Computed values

tetragonal SrAg$_2$SnSe$_4$ in I$\bar{4}$2m, #121 by r²SCAN -> ρ 5.659 g/cm^3, average nearest-neighbor distance 2.677 Å, lattice parameter a 7.308 Å, cell parameter along the c axis 8.109 Å, mean Sr-site bond distance (CN = 4) 3.340 Å
Ag2AsPO6 in C2/m by HSE06 -> ρ 5.660 g/cm^3, average nearest-neighbor distance 1.733 Å, lattice parameter a 12.32 Å, lattice constant b 6.240 Å, cell parameter along the c axis 6.374 Å, cell angle beta (conventional cell) 90.55 degrees
Sb2AsTe in R-3m by r²SCAN -> ρ 6.687 g/cm^3, average nearest-neighbor distance 2.976 Å, lattice parameter a 4.230 Å, cell parameter along the c axis 21.45 Å, mean Sb-site bond distance (CN = 6) 3.030 Å
hexagonal BaHgPb in P6$_3$/mmc, #194 by r²SCAN -> ρ 8.469 g/cm^3, average nearest-neighbor distance 3.212 Å, lattice parameter a 5.067 Å, cell parameter along the c axis 9.615 Å, mean Pb-site bond distance (CN = 3) 2.925 Å